Simulation summary

We ran r²SCAN+rVV10 on Sn₃GeBr₈ [R3̄m] and found that its mean Bader charge (Sn) is 1.18 e, its mean Bader charge (Ge) is 1.01 e and its mean Bader charge (Br) is -0.57 e.
When La₈ScMg₂ [C2/m] is calculated with r²SCAN, the states at the Fermi level per eV per atom of its element (La 5d) is 1.21, the states at the Fermi level per eV per atom of its element (La 4f) is 0.12 and the states at the Fermi level per eV per atom of its element (Sc 3d) is 0.97.
We ran r²SCAN+rVV10 on K₂YPaS₄ [P2/m] and found that its mean Bader basin volume (K) is 20.5 Å³, its mean Bader basin volume (Y) is 14.8 Å³, its mean Bader basin volume (Pa) is 21.6 Å³ and its mean Bader basin volume (S) is 32.1 Å³.
When MnTi₄Te₈ [C2/m] is calculated with r²SCAN+rVV10, the site moments (Mn) is 4.16 μB.
When AcBiCd2O6 [R3] is calculated with r²SCAN, the nearest neighbours (Bi–O) is 2.12 Å, the nearest neighbours (Cd–O) is 2.21 Å and the nearest neighbours (Ac–O) is 2.42 Å.
When CoCrGeO6 [P42nm] is calculated with r²SCAN+U, the mean Bader charge (Co) is 1.63 e, the mean Bader charge (Cr) is 2.17 e, the mean Bader charge (Ge) is 2.58 e and the mean Bader charge (O) is -1.06 e.
When Rb₄LiI₅ [R3̄m] is calculated with r²SCAN+rVV10, the formation energy is -1.61 eV per atom.
We ran r²SCAN on Sc₃Rh₅B₂ [P4/mbm] and found that its states at the Fermi level per eV per atom of its element (Sc 3d) is 0.32, its states at the Fermi level per eV per atom of its element (Rh 4d) is 0.29 and its states at the Fermi level per eV per atom of its element (B 2p) is 0.23.
When YZr₂Cu₉ [R3̄m] is calculated with r²SCAN, the states at the Fermi level per eV per atom of its element (Y 4d) is 1.18, the states at the Fermi level per eV per atom of its element (Zr 4d) is 1.48 and the states at the Fermi level per eV per atom of its element (Cu 3d) is 0.18.
When V₁₂Pt₃As [Pmmm] is calculated with r²SCAN, the largest spin moment within a sphere is 0.45 μB.
We ran r²SCAN on Ag₂PdF₄ [I4/mmm] and found that its bulk modulus is 48 GPa.
We ran r²SCAN+rVV10 on Sb₄S₃ [R3̄m] and found that its colour CIELAB (L*) is 78, its colour CIELAB (a*) is -2, its colour CIELAB (b*) is -1 and its colour CIELAB (C*) is 2.